DFT results

Task: estimate the r²SCAN result for Ga₄NiTb in Cmcm.
Answer: ρ_calc 8.18 g/cc, ΔE vs. competing phases 4 meV/atom and D(E_F) 0.30 per eV per atom